DFT results

α-cristobalite SiO2(101) with 4.9 single silanols per nm², Hf atom (in C6H17HfN2S; bonded to 2 N and S, and to 2 O of the surface) of the adsorbed product of the step O-Hf(NEtMe)3* + H2S → O-Hf(NEtMe)2(SH)* + HNEtMe (earlier: Hf(NEtMe)4 binds at O-H and loses NEtMe as HNEtMe), coverage 0.61 per nm² / PBEsol ΔSCF on r²SCAN+rVV10 geometries (remark: its lab check passed, but had no case like this; its calibration, in a metal, may not carry over; the product may have lower forms; less sure for a transition metal in a compound) / core-level Hf 4f7/2 binding energy (from the vacuum level of the adsorbate-free surface, calibrated to one measured line): 20.73 eV
amorphous Ta2O5 with 4.7 OH per nm², Hf atom (bonded to 4 Cl, and to 2 O of the surface) of intact adsorbed HfCl4, coverage 0.79 per nm² / HSE06 ΔSCF on r²SCAN+rVV10 geometries (remark: its lab check passed, but had no case like this; one small patch, and a learned potential made the glass; the surface is metastable, as it has a lower form; its calibration, in a metal, may not carry over; less sure for a transition metal in a compound) / core-level Hf 4f7/2 binding energy (from the vacuum level of the adsorbate-free surface, calibrated to one measured line): 21.83 eV
HfO2 (amorphous, 6.7 surface OH per nm²), surface Hf atom (bonded to 6 O, and to N of the adsorbate; 3.2 Å below the adsorbate-free surface's top heavy atom) beside intact adsorbed HNEtMe, at a coverage of 0.84/nm² / PBEsol ΔSCF on r²SCAN+rVV10 geometries (remark: its lab check passed, but had no case like this; one small patch, and a learned potential made the glass; its calibration, in a metal, may not carry over; less sure for a transition metal in a compound) / core-level Hf 4f7/2 binding energy (from the vacuum level of the adsorbate-free surface, calibrated to one measured line): 20.37 eV
β-Si3N4(0001) surface with 6.0 NH2 and 6.0 NH groups per nm², Hf atom (in a molecule with no bond to the surface; bonded to 2 Cl and 10 C) of intact adsorbed HfCp2Cl2, at a coverage of 0.67/nm² / HSE06 ΔSCF on r²SCAN+rVV10 geometries (remark: its lab check passed, but had no case like this; its calibration, in a metal, may not carry over; less sure for a transition metal in a compound) / core-level Hf 4f7/2 binding energy (from the vacuum level of the adsorbate-free surface, calibrated to one measured line): 20.93 eV